Computed values

At the RPBE level, substitutional Nb on the Rh site at the Σ3 (112)[1-10] symmetric tilt grain boundary of CsCl-type RhAl (0.87 nm² per solute atom) (remark: not checked against measurements) shows a solute-induced change in the work of separation per solute atom in the Rice-Wang model, solute staying where cleavage leaves it (negative = embrittling) of 0.63 eV.
At the GGA-PBEsol level, C substituting for Si at the coincidence interface of tetragonal WSi2(110) with N-terminated TiN(111) (one impurity atom per 0.71 nm², near-coincidence match of 4:9 surface cells, in-plane rotation 0.2°, misfit accommodated by straining TiN 1.2% and 0.4%) (remark: the same calculation in r2SCAN missed its lab check; an idealized interface, with no sites tried inside the TiN; the fracture surfaces are metastable) shows a ΔW_sep per solute atom (Rice-Wang), solute on the WSi2 fracture surface, negative for embrittlement of -0.22 eV.
At the r²SCAN level, the Ru atom occupying one Sc site at a Σ11 (113)/[1-10] symmetric tilt grain boundary in Cu3Au-type Al3Sc (1.11 nm² per solute atom) (remark: not checked against measurements) shows a Rice-Wang change in work of separation per solute atom, solute at its most stable site on either fracture surface (negative if embrittling) of 0.04 eV, a ΔW_sep per unit area with the solute on its preferred fracture surface, at the most stable site of 0.01 J/m2 and a solute segregation energy to the free surface of Al3Sc, substitutional bulk reference, most favourable site on either fracture surface (negative favours segregation) of -1.13 eV.
According to RPBE, Zr segregated to the coincidence interface between Cu(111) and Al-terminated wurtzite AlN(0001) (one impurity atom per 0.72 nm², near-coincidence match of 13:9 surface cells, in-plane rotation 13.9°, misfit accommodated by straining AlN -2.2% and -2.2%) (remark: the same calculation in r2SCAN missed its lab check; an idealized interface, with no sites tried inside the AlN; the conductor would break within itself first) has a Rice-Wang strengthening energy per solute atom (positive = strengthening, negative = embrittling), solute remaining on the Cu surface of 0.43 eV.